Q: What does r²SCAN give for CuAuSi2 (P2/m)?
A: The DOS at the Fermi level is 0.13 per eV per atom.

Q: What does r²SCAN give for MgPtZn11 (C2/m, monoclinic)?
A: The nearest-neighbour Zn–Zn distance is 2.52 angstrom, the shortest Pt–Zn distance is 2.57 angstrom and the shortest Mg–Zn distance is 3.06 angstrom.